DFT results

Within r2SCAN+rVV10 with PBEsol's Born charges and ε∞, anatase-phase TiO₂ with 2 Ga substituted for Ti and 1 O atom removed in a cell of 8 formula units (most stable of the configurations tested, unstressed C2/m structure, axes as in ideal anatase with a ≤ b, single-domain constant-strain values at 0 K) (remark: this method missed its lab check; the anatase cell is probably only metastable) is found to have a lowest eigenvalue of ε(0) of 17.4, a second-largest eigenvalue of the total (electronic + ionic) dielectric tensor of 20.8 and a maximum principal static relative permittivity of 25.0. Within r2SCAN+rVV10, the reaction Hf-O + HBr → Hf-Br + H-O of one molecule with one Hf-O bond in HfO₂ (amorphous) (at one 2.08 Å bond picked for a low product, with the attacked Hf bonded to 6 O, and the leaving O to 3 Hf at angles of 111° and 139° to the bond, in the product) (remark: a learned potential made the glass; other bonds change too; the molecule falls apart with no barrier) is found to have a Hf(attacked)–O(leaving) distance of 3.53 Å, a separation between the Hf under attack and the incoming molecule's Br of 2.79 Å, a d(Br_molecule–H_transferred) of 3.35 Å and an internuclear distance r from the migrating H to the leaving-group O of 0.98 Å. a shorted capacitor of wurtzite Al0.67Sc0.33N (0001) on Pt(111) and under Ti-ended TiN(111) (8 cation planes thick, ordered alloy with zigzag chains of the rarer cation, fcc Pt and rock-salt TiN strained to fit the film, abrupt single-domain model, polarized away from the top interface, planes counted from the interface that the polarization points away from) was studied in r2SCAN+rVV10 (remark: not checked against measurements; the top electrode is strained by up to 5.6%), where its out-of-plane polar cation–anion displacement in cation layer 1 equals 0.64 Å, its out-of-plane polar cation–anion displacement in cation layer 2 equals 0.54 Å, its out-of-plane polar cation–anion displacement in cation layer 3 equals 0.54 Å, its out-of-plane polar cation–anion displacement in cation layer 4 equals 0.55 Å, its out-of-plane polar cation–anion displacement in cation layer 5 equals 0.55 Å and its out-of-plane polar cation–anion displacement in cation layer 6 equals 0.54 Å. The etch step (*Si)SiH2Cl + HCl(g) → *SiH + SiH2Cl2(g) (HCl breaking the last Si-Si back bond) on H-terminated Si(111) (one H per surface Si atom) (cell area 1.15 nm²) was studied in transition-state theory on HSE06-D3(BJ)//r2SCAN+rVV10 with a ωB97M-V cluster correction (remark: r2SCAN+rVV10 missed its lab check on barriers), where its log10 of the rate of passage through the TS in s⁻¹ per free site from the gas-phase reactant at 1 Torr and 25 °C equals -22.4, its log10 of the rate of passage through the TS in s⁻¹ per free site from the gas-phase reactant at 1 Torr and 250 °C equals -11.7, its log10 of the rate of passage through the TS in s⁻¹ per free site from the gas-phase reactant at 1 Torr and 600 °C equals -6.0, its log₁₀[k(25 °C)/s⁻¹] for reaction from the adsorbed complex equals -16.2 and its log₁₀[k(250 °C)/s⁻¹] for reaction from the adsorbed complex equals -4.4. Within r²SCAN, an O atom (bonded to 1 In, 1 Ga and 1 Zn; 3.51 Å from the defect) at interstitial H (charge -1; as H on metal; nearest metals Ga at 1.6 Å, In at 2.9 Å, Zn at 2.9 Å, In at 3.1 Å and Zn at 3.1 Å) in InGaZnO₄ (amorphous, low density, 4.75 g/cm³) (remark: such values missed their lab check; a learned potential made the glass; the structure isn't a minimum in HSE06; usually not the lowest form at this charge; includes a lasting rearrangement of the glass) is found to have a nuclear quadrupole coupling constant C_Q of ¹⁷O of 5.02 MHz and a quadrupolar asymmetry parameter ηQ of 0.46. The reaction BH3(g) → BH2* + H* (dissociative adsorption; BH2 goes to the C atom and H to the Si atom) at two bonded surface atoms (bare Si and bare C) on otherwise hydrogen-covered 4H-SiC(112̄0) (1.07 nm² supercell) was studied in rev-vdW-DF2//r2SCAN+rVV10 (remark: not checked against measurements; the adsorbed state is at another site), where its binding energy before reaction (negative if bound) equals -0.90 eV. the surface reaction CHNH₂_ads → CNH₂_ads + H_ads on single-crystal Ru(101̄5) was studied in RPBE//rev-vdW-DF2, where its barrier height from the adsorbed reactant to the transition state equals 0.49 eV. Within GGA-PBEsol, the Σ5 (11 7 0)/(13 1 0)[001] asymmetric tilt grain boundary in bcc Mo (remark: the same calculation in r2SCAN missed its lab check) is found to have a σGB (grain boundary energy) of 2.046 J/m2. Within RPBE, Al (space group Fm3̄m) (fully relaxed (110)[11̄0] shear deformation) (remark: not checked against measurements; in r2SCAN an instability sets in before the peak) is found to have an engineering shear strain at peak shear stress of 21 %. Within DD-r2SCAN, C at the Al position complexed with C at the Al position in alpha-Al₂O₃ (most stable geometry for each charge state) (remark: the supercell may bias an open shell's anisotropy; not checked against measurements) is found to have a lowest eigenvalue of the elastic dipole tensor in charge state +3, with the Fermi level at the VBM (positive for lattice expansion) of -11.9 eV, a P2 (principal elastic dipole components ordered P1 ≤ P2 ≤ P3, positive = expansive), q = +3, EF = E_VBM of -5.8 eV and a P1 in the +3 charge state for EF = Ev (elastic dipole principal values ordered P1 ≥ P2 ≥ P3, positive for dilatation of the crystal) of 38.7 eV. Si-terminated HfSi(210) (lattice constants b < c < a) with adsorbed HfI₃ was studied in detailed balance with unit sticking on RPBE//rev-vdW-DF2 (remark: the same calculation in rev-vdW-DF2 missed its lab check on binding energies), where its log₁₀ of the desorption rate coefficient in s⁻¹ at 200 °C equals -11.0, its log₁₀ of the desorption rate coefficient in s⁻¹ at 300 °C equals -6.0 and its log₁₀ of the desorption rate coefficient in s⁻¹ at 400 °C equals -2.5. Within r²SCAN, interstitial O in amorphous In-Ga-Zn oxide (In:Ga:Zn = 1:1:4) (at a site where it rests at charge 0 as a peroxide ion, with O bonded to Zn at 1.94 Å, Zn at 1.94 Å, In at 2.54 Å, and O bonded to In at 2.12 Å, Zn at 2.21 Å) (remark: a learned potential made the glass; not checked against measurements, and a related check on crystals missed; one site in one model) is found to have a charge-state transition level (0/2-) referenced to the VBM of 0.38 eV.